Simulation summary

1. PrMg6Ca (P-6m2): PBEsol+SOC calculated E_gap 0.00 eV
2. SnCdPb2Se4 (R-3m): r²SCAN ΔEf -0.60 eV/atom
3. NbSi2O6 (P-31m): PBEsol average volume per atom 9.1 A^3/atom
4. Ga3ScC3 (P63/mmc): PBEsol lowest zone-center optical phonon frequency (negative if imaginary) 75.06 cm^-1
5. KPrS2 (R-3m), +1.6% biaxial strain in the (0001) plane, other dimensions held: vdW-DF2 total magnetic moment per atom 0.50 Bohr magnetons per atom
6. Rh2Mo (I4/mmm): HSE06 lowest zone-center optical phonon frequency (negative if imaginary) 139.2 cm^-1
7. Co3Fe2Mn (C2/m): PBEsol spin polarization near the Fermi level -16.90 %, maximum site-projected spin moment 2.471 μB
8. CdNiLa2O6 (R3), 43% unlike-species pairs, R3 ordering: r²SCAN me* 1.35 mₑ
9. ordered SnPbS0.5Se1.5 (P3m1), at p = 4.5 GPa: PBEsol average volume per atom 30.2 A^3/atom
10. Nb (Pm-3n): SevenNet-l3i5 (machine-learned potential) longitudinal wave speed cL in a polycrystal 4.651 km s⁻¹, S-wave velocity of the polycrystalline material 1.325 km s⁻¹, Debye temperature (elastic) 169.2 K [measured: Nb (Im-3m): longitudinal speed of sound = 4.92 km/s (polycrystal, 293 K), Debye temperature = 277 K (from elastic constants, T to 0 K); Nb (cubic, Im-3m): transverse speed of sound = 2.149 km/s (0 K)]
11. α-CdUO4, (0001) plane strained biaxially by +4.5%: r²SCAN low-frequency dielectric constant 24.3
12. Sc3YO6 (R-3): HSE06 (remark: doubtful: two programs disagree under PBEsol) extinction coefficient at 193 nm 0.244
13. AgRuCa2O6 (R3): PBEsol maximum site-projected spin moment 0.846 μB
14. Zn2Sn2P3Sb (C2): r²SCAN average volume per atom 24.6 A^3/atom
15. SnPtRhSc (I-4m2), (110) plane strained biaxially by +1.5%: r²SCAN lattice parameter along the a axis 4.235 angstrom, c 7.710 angstrom, theoretical density 11.09 g/cm³, average nearest-neighbour interatomic distance 2.864 angstrom, minimum first-shell distance around Sc 2.864 angstrom, longest Sc bond length in the first coordination shell 3.030 angstrom
16. ZrHfS3 (C2/m), +1.6% axial strain in the [100] direction: PBEsol calculated E_gap 0.00 eV